Computed values

We ran r2SCAN on hexagonal LaYPt2Si2 in P-6m2, No. 187 and found that its volume is 20.9 Å³/atom. We ran r2SCAN on monoclinic NaScTi2O6 in P21/m, No. 11 and found that its formation energy is -3.26 eV/atom. When Y3Th3H8F13 in R3m is calculated with r2SCAN, the density is 5.12 g/cm³ and the cohesive energy is 5.12 eV/atom. We ran r2SCAN+rVV10 on monoclinic BaP3 in C2/m, No. 12 and found that its static dielectric constant is 14.0. We ran HSE06 on monoclinic BiSbCl2 in C2/m, No. 12 and found that its computed band gap is 1.03 eV. We ran r2SCAN+D4 on demicheleite-(I) (bismuth thioiodide) and found that its density-of-states mass of the electrons is 1.26 mₑ, its electrons' least distance to the next band, among the states near their edge is 0.00 eV, its electron mass in the lightest direction is 0.25 mₑ, its electron mass in the heaviest direction is 1.63 mₑ, its electrons' distance to the next band at their edge is 0.10 eV and its density-of-states mass of the holes is 4.65 mₑ. When hexagonal ZrCo3B2 in P6/mmm, No. 191 (compare: mixture) is calculated with BEEF-vdW against the same mixture, the energy in BEEF-vdW above the mixture of its competing phases is -2 meV per atom. We ran r2SCAN on orthorhombic LuPtGe in Pnma, No. 62 and found that its width of the hyperbolic range of photon energy is 0.00 eV, its chroma C* is 4, its lightness L* is 72, its redness a* is -2, its yellowness b* is 3 and its least plasma energy over polarisations is 3.75 eV. When rhombohedral KBi2VO6 in R3, No. 146 is calculated with r2SCAN, the electronic permittivity is 6.11, the lowest optical vibration at Γ is 86 cm⁻¹, the highest vibration at Γ, with the longitudinal shift is 762 cm⁻¹ and the mean frequency of the polar vibrations is 113 cm⁻¹. We ran r2SCAN on rhombohedral Ac3GaO6 in R-3, No. 148 (spin-restricted) and found that its formation energy is -3.11 eV/atom. When LiCaSb in P63mc is calculated with HSE06, the computed least direct gap is 1.70 eV. We ran LDA on trigonal BiPdTe in P-3m1, No. 164 and found that its volume is 24.4 Å³/atom.